{"compound": "RuO2", "space_group": "P42/mnm", "system": "neutral Ru vacancy, 24-atom cell", "method": "PBEsol", "average nearest-neighbor outward relaxation at the defect site [angstrom]": 0.188, "maximum host-atom displacement [angstrom]": 0.228}
{"compound": "ordered Sb0.5As1.5In", "space_group": "P-6m2, #187", "system": "neutral Sb monovacancy (V(Sb)), simulation box of 24 atoms", "method": "LDA", "average nearest-neighbor outward relaxation at the defect site [angstrom]": 0.020, "maximum host-atom displacement [angstrom]": 0.158}
{"compound": "WO3", "space_group": "Pm-3m, #221", "system": "neutral W monovacancy (V(W)), simulation box of 32 atoms", "method": "LDA", "average nearest-neighbor outward relaxation at the defect site [angstrom]": 0.014, "maximum host-atom displacement [angstrom]": 0.014}
{"compound": "KICl2", "space_group": "P2_1/c, #14", "system": "neutral Cl-on-I antisite (Cl(I)) (3-fold site), simulation box of 32 atoms", "method": "PBEsol", "average nearest-neighbor outward relaxation at the defect site [angstrom]": -0.266, "maximum host-atom displacement [angstrom]": 0.283}
{"compound": "ordered In0.4Al0.6As", "space_group": "Cm, #8", "system": "neutral Al monovacancy (V(Al)) (site 1 of 3), simulation box of 30 atoms", "method": "PBEsol", "average nearest-neighbor outward relaxation at the defect site [angstrom]": -0.550, "maximum host-atom displacement [angstrom]": 2.012}
{"compound": "Ti3MoAl8", "space_group": "Amm2, #38", "system": "neutral Ti-on-Al antisite (Ti(Al)) (next to 8 Al, 2 Mo and 2 Ti), simulation box of 36 atoms", "method": "r2SCAN", "average nearest-neighbor outward relaxation at the defect site [angstrom]": 0.003, "maximum host-atom displacement [angstrom]": 0.137}
{"compound": "HfMoN2", "space_group": "P-6m2, #187", "system": "neutral Mo monovacancy (V(Mo)), simulation box of 36 atoms", "method": "PBEsol", "average nearest-neighbor outward relaxation at the defect site [angstrom]": 0.115, "maximum host-atom displacement [angstrom]": 0.144}
{"compound": "Mg2Zn3S4Se", "space_group": "Cm", "system": "neutral Mg vacancy (next to 4 S), 30-atom cell", "method": "PBEsol", "average nearest-neighbor outward relaxation at the defect site [angstrom]": -0.113, "maximum host-atom displacement [angstrom]": 0.146}
{"compound": "SnGe7", "space_group": "R3m", "system": "neutral Ge vacancy (site 1 of 7), 32-atom cell", "method": "r2SCAN", "average nearest-neighbor outward relaxation at the defect site [angstrom]": -0.286, "maximum host-atom displacement [angstrom]": 0.322}
{"compound": "Si4CGe3", "space_group": "R3m, #160", "system": "neutral Si monovacancy (V(Si)) (site 1 of 4), simulation box of 32 atoms", "method": "PBEsol", "average nearest-neighbor outward relaxation at the defect site [angstrom]": -0.323, "maximum host-atom displacement [angstrom]": 0.346}
{"compound": "zinc-blende GaP", "space_group": "F-43m", "system": "neutral P-on-Ga antisite, 32-atom cell", "method": "PBEsol", "average nearest-neighbor outward relaxation at the defect site [angstrom]": 0.043, "maximum host-atom displacement [angstrom]": 0.043}
{"compound": "ordered Sn0.125Ge0.75Si0.125", "space_group": "P3m1, #156", "system": "neutral Ge monovacancy (V(Ge)) (site 2 of 6), simulation box of 32 atoms", "method": "PBEsol", "average nearest-neighbor outward relaxation at the defect site [angstrom]": -0.274, "maximum host-atom displacement [angstrom]": 0.363}
{"compound": "TaSiC2", "space_group": "P3m1, #156", "system": "neutral C-on-Si antisite (C(Si)) (site 1 of 2), +1.5% biaxial strain in the (0001) plane of the ordered structure, 32-atom supercell", "method": "PBE", "average nearest-neighbor outward relaxation at the defect site [angstrom]": -0.209, "maximum host-atom displacement [angstrom]": 0.224}
{"compound": "NaLiCr2O4", "space_group": "P-1", "system": "neutral Cr vacancy, 32-atom cell", "method": "PBE", "average nearest-neighbor outward relaxation at the defect site [angstrom]": 0.158, "maximum host-atom displacement [angstrom]": 0.226}
{"compound": "ordered AlP0.5As0.5", "space_group": "R3m, #160", "system": "neutral Al-on-P antisite (Al(P)), in-plane biaxial strain of +1%, (0001) orientation (pseudocubic {111}), 64-atom simulation cell", "method": "PBEsol", "average nearest-neighbor outward relaxation at the defect site [angstrom]": 0.145, "maximum host-atom displacement [angstrom]": 0.198}
{"compound": "InCu3O2", "space_group": "R-3m, #166", "system": "neutral Cu monovacancy (V(Cu)), simulation box of 24 atoms", "method": "PBEsol", "average nearest-neighbor outward relaxation at the defect site [angstrom]": 0.040, "maximum host-atom displacement [angstrom]": 0.290}
{"compound": "ordered MgSn0.5Si0.5N2", "space_group": "I-4, #82", "system": "neutral Si-on-Sn antisite (Si(Sn)), simulation box of 32 atoms", "method": "PBEsol", "average nearest-neighbor outward relaxation at the defect site [angstrom]": -0.270, "maximum host-atom displacement [angstrom]": 0.277}
{"compound": "rutile SnO2", "space_group": "P4_2/mnm, #136", "system": "neutral Sn monovacancy (V(Sn)), 24-atom supercell at +3% (001) epitaxial strain", "method": "LDA", "average nearest-neighbor outward relaxation at the defect site [angstrom]": 0.111, "maximum host-atom displacement [angstrom]": 0.133}
{"compound": "Ga2AlN2P", "space_group": "Cm", "system": "neutral N vacancy (site 4 of 4), 24-atom cell", "method": "PBEsol", "average nearest-neighbor outward relaxation at the defect site [angstrom]": 0.016, "maximum host-atom displacement [angstrom]": 0.416}
{"compound": "HfZr2N3", "space_group": "I4/mmm, #139", "system": "neutral Zr monovacancy (V(Zr)), simulation box of 30 atoms", "method": "PBEsol", "average nearest-neighbor outward relaxation at the defect site [angstrom]": 0.076, "maximum host-atom displacement [angstrom]": 0.119}
{"compound": "Hf2ZrS6", "space_group": "P-3m1, #164", "system": "neutral S-on-Zr antisite (S(Zr)), simulation box of 36 atoms", "method": "PBE+D3(BJ)", "average nearest-neighbor outward relaxation at the defect site [angstrom]": -0.063, "maximum host-atom displacement [angstrom]": 0.223}
{"compound": "ZrTa3C4", "space_group": "Pm-3m, #221", "system": "neutral C monovacancy (V(C)) (next to 6 Ta), simulation box of 32 atoms", "method": "PBEsol", "average nearest-neighbor outward relaxation at the defect site [angstrom]": 0.125, "maximum host-atom displacement [angstrom]": 0.125}
{"compound": "YRu2Si2", "space_group": "I4/mmm, #139", "system": "neutral Y monovacancy (V(Y)), simulation box of 25 atoms", "method": "PBEsol", "average nearest-neighbor outward relaxation at the defect site [angstrom]": 0.000, "maximum host-atom displacement [angstrom]": 0.018}
{"compound": "ordered Ge0.25Si0.75O2", "space_group": "P2/m, #10", "system": "neutral Ge monovacancy (V(Ge)), simulation box of 48 atoms", "method": "PBE", "average nearest-neighbor outward relaxation at the defect site [angstrom]": 0.055, "maximum host-atom displacement [angstrom]": 0.160}